DFT results

| Compound | Space group | Method | Magnetic moment [μB per atom] |
|---|---|---|---|
| SrVCoP$_2$ | I$\bar{4}$m2 | DFT-r2SCAN | 0.00 |